Simulation summary

1. amorphous oxide of Ga and Zn in the atomic ratio 1:5, O atom (bonded to 4 Zn; 2.78 Å from the defect) at an O vacancy holding one H (charge -1; as H on metal; the missing O was bonded to 1 Ga and 3 Zn; nearest metals Ga at 1.6 Å, Zn at 1.7 Å, Zn at 2.1 Å, Zn at 2.2 Å and Zn at 3.0 Å): LAK on r2SCAN geometries (remark: such values missed their lab check; a learned potential made the glass; it may ionize in a larger cell; metals trap two of the electrons, and in HSE06 such forms are almost never as stable as charge +1) ¹⁷O quadrupole coupling constant (C_Q) -1.71 MHz